PBEsol (partly with r2SCAN force constants) + T-matrix and Boltzmann transport predicts that Al on Si's site in 3C-SiC in F-43m (charge -1, no free-carrier scattering, 1e20 defects/cm³, 300 K, relaxation-time approximation) (remark: the same calculation in r2SCAN missed its lab check on dopants that give free carriers; the defect's scattering is probably a little low) has a phonon frequency (below which 50% of the heat is carried) of 4.8 THz and a phonon mean free path (below which 50% of the heat is carried) of 730 nm.